| Compound | System | Method | Remark | Initial-state O 1s binding-energy shift (relative to its element's mean in the defect-free film) [eV] | Initial-state O 1s binding-energy shift (relative to the same atom without the defect) [eV] |
|---|---|---|---|---|---|
| a-InGaZnO₄ at a low density of 5.53 g/cm³ | O atom (bonded to 2 In and 1 Ga; 3.45 Å from the defect) at an O vacancy holding two H (charge 0; as two H on metals; the missing O was bonded to 4 In; nearest metals In at 2.1 Å, In at 2.3 Å, In at 2.3 Å, In at 2.5 Å and Zn at 3.5 Å) | r²SCAN | not checked against measurements; a learned potential made the glass; the structure isn't a minimum in HSE06; with the core hole its sign may differ | 0.22 | -0.07 |